Calculated properties

We ran r2SCAN-D4/SMD//B3LYP-D4 on hydrolysis of the Ga–As bond in the GaAs cluster model GaCl$_2$(H$_2$O)-AsH$_2$ by H2O in aqueous solution (3 further explicit waters, in pure water, hydrolysis) (remark: this method missed its lab check; in ωB97M-V/SMD it lies below a neighboring minimum, so is no barrier from that side; includes the metal's uptake of water; the metal may hold too few waters) and found that its Gibbs energy of the second transition state relative to the separated reactants (Ga-As breaks, 25 °C) is 23.4 kJ/mol.
When substitutional Ni on the W site with an adjacent H adatom in freestanding single-layer 2H-WSe$_2$ is calculated with rev-vdW-DF2 (remark: not checked against measurements), the formation energy when neutral (from fcc Ni, H2 gas and bcc W) is 3.18 eV.
When Nb$_\text{Hf}$–Sr$_\text{Hf}$ in monoclinic hafnium oxide (charge -2, spin 1/2, about C1 symmetry, nucleus: O with 1 Nb at 2.04 Å and 2 Hf at 2.06 to 2.12 Å, 2.04 Å from the atom with the most spin) is calculated with DD-PBE0 on HSE06 geometries, the isotropic ¹⁷O hyperfine coupling a is 3.08 MHz, the axial ¹⁷O hyperfine coupling b (A∥ = a + 2b) is -3.80 MHz and the net spin on the atom (in its Voronoi cell) is 0.035 electrons.
When the reaction Mo((CH3)3CN)2(N(CH3)2)* → Mo((CH3)3CN)(N(CH3)2)* + (CH3)3CN* on Si-terminated Mo5Si3(110) is calculated with optB88-vdW//rev-vdW-DF2 (remark: the same calculation in rev-vdW-DF2 missed its lab check), the activation barrier from the adsorbed reactant is 0.18 eV.
When a Mg atom (in C5H5Mg; bonded to 5 C, and to 3 O of the surface) of the adsorbed product of the step O-H* + MgCp2 → O-Mg(C5H5)* + CpH on (010) β-Ga$_2$O$_3$ hydroxylated to 5.8 bridging and 5.8 terminal OH/nm² (coverage 0.73 per nm²) is calculated with r2SCAN on r2SCAN+rVV10 geometries (remark: the product may have lower forms), the Bader charge of Mg (ground state) is 1.68 e, the Bader charge of Mg (with the core hole, counting its charge) is 2.25 e and the adsorbate's gain of Bader electrons with the core hole (which overstates the charge transfer) is 0.22.
We ran ωB97M-V/SMD//B3LYP-D4 on Sn–O bond cleavage in Sn(OH)$_3$-OSn(OH)$_3$ (a cluster model of SnO$_2$) by HF in aqueous solution (6 further explicit waters, etchant at 1 mol/L, a path on which the metal first binds the new group) (remark: this method missed its lab check; in ωB97M-V/SMD it lies below a neighboring minimum, so is no barrier from that side; includes the metal's uptake of water; the metal may hold too few waters; forms with a further bridge, which can be much lower, were left out) and found that its Gibbs energy of the second transition state relative to the separated reactants (2 H transfers, 25 °C) is -92.7 kJ/mol.
We ran rev-vdW-DF2 on Sb_Ti defect at a depth of 1.0 Å in Si-terminated C49-TiSi$_2$(021) (axes a < c < b, Sb relaxes off the site) (remark: this method missed its lab check on pure metals; the real surface would probably be partly covered by its own adatoms; metastable, as the impurity lies lower away from the site) and found that its substitution energy (Sb taken from gaseous SbH3 minus 3/2 H2, Ti returned to solid Ti) is 0.85 eV.
We ran DFT-r2SCAN on a Zn atom (with a share of the trapped electrons; neighbours O at 2.06, 2.16, 2.21, 2.22 and 2.41 Å; nearest metal Ga at 2.56 Å; 5.58 Å from the defect) at interstitial H (charge -1; as a hydroxyl; nearest metals Ga at 2.4 Å, Ga at 2.6 Å, Zn at 2.7 Å, Ga at 2.8 Å and In at 3.0 Å) in amorphous In-Ga-Zn oxide (In:Ga:Zn = 1:4:1) (remark: a learned potential made the glass; it may ionize in a larger cell; metals trap two of the electrons, and in HSE06 such forms are almost never as stable as charge +1) and found that its gain of s electrons in the atom's sphere (relative to the same atom without the defect) is 0.05.